First-principles data

BNbC2 (space group R3m, rhombohedral) by MACE-MPA-0 (machine-learned potential) (remark: doubtful: it relaxed to a cell whose proportions differ from the given one's by over 8%) → volume 10 Å³/atom
Co3Ru (space group P-6m2) by PBEsol → density 10.24 g/cm³, mean distance to the nearest neighbour 2.456 Å, lattice constant a 2.554 Å, lattice constant c 7.974 Å, mean distance from the Ru site to its 12 nearest neighbours 2.540 Å